Computed values

1. bare Si(001)-2×1 capped with three atomic layers of Ge, reaction PH3(g) → PH2* + H* (dissociative adsorption) at the two atoms of one dimer (bare Ge and bare Ge), 2.36 nm² supercell: r2SCAN+rVV10 ΔE<sub>ZPE</sub> of the intrinsic activation barrier (adsorbed state → TS) -0.11 eV, ZPE(TS) − ZPE(separated reactants) -0.02 eV, ZPE(adsorbed state before reaction) − ZPE(separated reactants) 0.08 eV, ΔZPE of reaction (separated reactants → product) 0.04 eV
2. unpassivated NiAl(110) surface, etch step NF3(g) → F (on 1 Al) + 2 F (each on 2 Al) + N (on 2 Al and 2 Ni) (NF3 breaking its N-F bond), 0.92 nm² supercell: r2SCAN+rVV10 change in zero-point energy from the adsorbed state to the transition state -0.04 eV, ΔZPE of the transition state relative to the separated reactants -0.04 eV, ZPE correction to E<sub>ads</sub> before reaction 0 eV, ΔZPE of reaction (separated reactants → product) -0.01 eV